DFT results

1. Ag6Cu5Al (space group Amm2): PBEsol D(E) averaged from about 0.4 eV below to about 0.4 eV above EF 0.316 states/eV per atom
2. strontium aluminum silicide (Sr3Al2Si2) (space group Immm), tin dopant on a silicon site (SnSi), doped with 25% tin: HSE06 D(E) averaged from about 0.4 eV below to about 0.4 eV above EF 0.254 states/eV per atom
3. Z phase (NbCrN), neutral nitrogen interstitial (N_i), 24-atom simulation cell: r2SCAN D(E) averaged from about 0.4 eV below to about 0.4 eV above EF 0.415 states/eV per atom
4. Co2HfCSi (space group Cmcm): TASK D(E) averaged from about 0.4 eV below to about 0.4 eV above EF 0.672 states/eV per atom
5. orthorhombic Co2Si, iron dopant on a silicon site (FeSi), site fraction 1/8: r2SCAN D(E) averaged from about 0.4 eV below to about 0.4 eV above EF 0.712 states/eV per atom, spin polarisation in the vicinity of the Fermi level -34.17 %, total spin magnetic moment of the cell 17 μ_B, maximum local spin moment 2.973 μ_B
6. RhCo3 intermetallic (space group P63/mmc): vdW-DF D(E) averaged from about 0.4 eV below to about 0.4 eV above EF 1.212 states/eV per atom, spin polarisation in the vicinity of the Fermi level -20.28 %, maximum local spin moment 1.687 μ_B
7. magnesium ruthenium cobalt germanide (MgRuCoGe) (space group F-43m), neutral magnesium-site vacancy (VMg), 32-atom simulation cell: r2SCAN D(E) averaged from about 0.4 eV below to about 0.4 eV above EF 0.706 states/eV per atom
8. Rh2Cu5 intermetallic (space group P-1), platinum dopant on a copper site (PtCu) (next to 8 Cu and 4 Rh), site fraction 1/20: optPBE-vdW D(E) averaged from about 0.4 eV below to about 0.4 eV above EF 0.989 states/eV per atom
9. Fe6In2SnPb3 intermetallic (space group Imm2): r²SCAN+rVV10 (remark: not the ground state) D(E) averaged from about 0.4 eV below to about 0.4 eV above EF 0.552 states/eV per atom, spin polarisation in the vicinity of the Fermi level -28.37 %, maximum local spin moment 2.741 μ_B
10. W3VS7Se (space group P3m1), bromine dopant on a selenium site (Br_Se), site fraction 1/4: r²SCAN+D3(BJ) D(E) averaged from about 0.4 eV below to about 0.4 eV above EF 0.168 states/eV per atom, spin polarisation in the vicinity of the Fermi level -38.57 %, total spin magnetic moment of the cell 3.234 μ_B, maximum local spin moment 0.791 μ_B
11. zirconium copper silicide (Zr3Cu4Si4) (space group C2/m), tungsten dopant on a zirconium site (WZr) (12-fold site), site fraction 1/9: PBEsol D(E) averaged from about 0.4 eV below to about 0.4 eV above EF 0.429 states/eV per atom
12. LaNi2In intermetallic (space group Pmma): LDA D(E) averaged from about 0.4 eV below to about 0.4 eV above EF 0.682 states/eV per atom